amorphous SiO2/HfO2 with an oxide layer of 50% Al and 50% Sm by r²SCAN (remark: a learned potential made the glass) => threshold voltage shift -0.358 V, thickness added by the inserted layer 2.37 Å, energy per cation relative to the crystalline oxide 0.106 eV
a-SiO₂/thulium oxide/a-HfO₂ heterostructure by r²SCAN (remark: a learned potential made the glass) => threshold voltage shift -0.266 V, thickness added by the inserted layer 2.54 Å, energy per cation relative to the crystalline oxide 0.171 eV
amorphous SiO₂–HfO₂ dielectric stack incorporating a layer of Mg–Ca–O with cation fractions of 75% Mg and 25% Ca by r²SCAN (remark: a learned potential made the glass) => threshold voltage shift -0.391 V, thickness added by the inserted layer 1.64 Å, energy per cation relative to the crystalline oxide -0.111 eV
amorphous SiO2/HfO2 with an oxide layer of 75% Lu and 25% Ho by r²SCAN (remark: a learned potential made the glass) => threshold voltage shift -0.136 V, thickness added by the inserted layer 2.44 Å, energy per cation relative to the crystalline oxide 0.123 eV
amorphous SiO₂–HfO₂ dielectric stack incorporating a layer of Zr–Li–O with cation fractions of 75% Zr and 25% Li by r²SCAN (remark: a learned potential made the glass) => threshold voltage shift -0.422 V, thickness added by the inserted layer 2.25 Å, energy per cation relative to the crystalline oxide 0.112 eV
amorphous SiO₂–HfO₂ dielectric stack incorporating a layer of Sc–Mo–O with cation fractions of 75% Sc and 25% Mo by r²SCAN (remark: a learned potential made the glass) => threshold voltage shift -0.052 V, thickness added by the inserted layer 2.68 Å, energy per cation relative to the crystalline oxide 0.107 eV
amorphous SiO₂–HfO₂ dielectric stack incorporating a layer of Be–Ce–O with cation fractions of 75% Be and 25% Ce by r²SCAN (remark: a learned potential made the glass) => threshold voltage shift -0.100 V, thickness added by the inserted layer 1.58 Å, energy per cation relative to the crystalline oxide 0.473 eV
amorphous SiO₂–HfO₂ dielectric stack incorporating a layer of Ca–La–O with cation fractions of 50% Ca and 50% La by r²SCAN (remark: a learned potential made the glass) => threshold voltage shift -0.722 V, thickness added by the inserted layer 2.47 Å, energy per cation relative to the crystalline oxide -0.635 eV
amorphous SiO2/HfO2 with an oxide layer of 75% Gd and 25% Sc by r²SCAN (remark: a learned potential made the glass) => threshold voltage shift -0.380 V, thickness added by the inserted layer 2.55 Å, energy per cation relative to the crystalline oxide -0.104 eV
amorphous SiO₂–HfO₂ dielectric stack incorporating a layer of Ge–B–O with cation fractions of 75% Ge and 25% B by r²SCAN (remark: a learned potential made the glass) => threshold voltage shift -0.161 V, thickness added by the inserted layer 2.56 Å, energy per cation relative to the crystalline oxide 0.318 eV
amorphous SiO2/HfO2 with an oxide layer of 75% Lu and 25% Nd by r²SCAN (remark: a learned potential made the glass) => threshold voltage shift -0.250 V, thickness added by the inserted layer 2.57 Å, energy per cation relative to the crystalline oxide 0.001 eV
amorphous SiO2/HfO2 with an oxide layer of 50% In and 50% Sc by r²SCAN (remark: a learned potential made the glass) => threshold voltage shift -0.080 V, thickness added by the inserted layer 2.23 Å, energy per cation relative to the crystalline oxide 0.315 eV
amorphous SiO₂–HfO₂ dielectric stack incorporating a layer of Be–Na–O with cation fractions of 75% Be and 25% Na by r²SCAN (remark: a learned potential made the glass) => threshold voltage shift -0.385 V, thickness added by the inserted layer 1.22 Å, energy per cation relative to the crystalline oxide -0.017 eV
amorphous SiO₂–HfO₂ dielectric stack incorporating a layer of Sr–Zr–O with cation fractions of 50% Sr and 50% Zr by r²SCAN (remark: a learned potential made the glass) => threshold voltage shift -0.602 V, thickness added by the inserted layer 2.55 Å, energy per cation relative to the crystalline oxide -0.470 eV
amorphous SiO2/HfO2 with an oxide layer of 75% Sn and 25% B by r²SCAN (remark: a learned potential made the glass) => threshold voltage shift -0.077 V, thickness added by the inserted layer 2.62 Å, energy per cation relative to the crystalline oxide 0.686 eV
amorphous SiO₂–HfO₂ dielectric stack incorporating a layer of V–Ta–O with cation fractions of 75% V and 25% Ta by r²SCAN (remark: a learned potential made the glass) => threshold voltage shift -0.383 V, thickness added by the inserted layer 3.59 Å, energy per cation relative to the crystalline oxide -0.123 eV
amorphous SiO₂–HfO₂ dielectric stack incorporating a layer of Ho–Y–O with cation fractions of 75% Ho and 25% Y by r²SCAN (remark: a learned potential made the glass) => threshold voltage shift -0.288 V, thickness added by the inserted layer 2.50 Å, energy per cation relative to the crystalline oxide -0.073 eV
amorphous SiO₂–HfO₂ dielectric stack incorporating a layer of Li–Ba–O with cation fractions of 75% Li and 25% Ba by r²SCAN (remark: a learned potential made the glass) => threshold voltage shift -1.08 V, thickness added by the inserted layer 1.47 Å, energy per cation relative to the crystalline oxide -0.984 eV
amorphous SiO₂–HfO₂ dielectric stack incorporating a layer of Sc–V–O with cation fractions of 75% Sc and 25% V by r²SCAN (remark: a learned potential made the glass) => threshold voltage shift -0.195 V, thickness added by the inserted layer 2.51 Å, energy per cation relative to the crystalline oxide 0.119 eV
amorphous SiO₂–HfO₂ dielectric stack incorporating a layer of Ac–Pm–O with cation fractions of 50% Ac and 50% Pm by r²SCAN (remark: a learned potential made the glass) => threshold voltage shift -0.607 V, thickness added by the inserted layer 3.01 Å, energy per cation relative to the crystalline oxide -0.436 eV
amorphous SiO₂–HfO₂ dielectric stack incorporating a layer of Al–Ti–O with cation fractions of 75% Al and 25% Ti by r²SCAN (remark: a learned potential made the glass) => threshold voltage shift 0.167 V, thickness added by the inserted layer 2.10 Å, energy per cation relative to the crystalline oxide 0.366 eV
amorphous SiO₂–HfO₂ dielectric stack incorporating a layer of Ga–Ra–O with cation fractions of 50% Ga and 50% Ra by r²SCAN (remark: a learned potential made the glass) => threshold voltage shift -0.599 V, thickness added by the inserted layer 2.90 Å, energy per cation relative to the crystalline oxide -0.737 eV
amorphous SiO₂–HfO₂ dielectric stack incorporating a layer of Eu–Sr–O with cation fractions of 50% Eu and 50% Sr by r²SCAN (remark: a learned potential made the glass) => threshold voltage shift -0.838 V, thickness added by the inserted layer 2.64 Å, energy per cation relative to the crystalline oxide -0.671 eV
amorphous SiO₂–HfO₂ dielectric stack incorporating a layer of Na–Ti–O with cation fractions of 50% Na and 50% Ti by r²SCAN (remark: a learned potential made the glass) => threshold voltage shift -0.970 V, thickness added by the inserted layer 1.99 Å, energy per cation relative to the crystalline oxide -0.705 eV